Simulation summary

With PW91, we obtain for HgAlInSe₄ [C2] an energy of mixing from HgIn2Se4 and HgAl2Se4 in the I-4 structure of 1.879 meV/atom.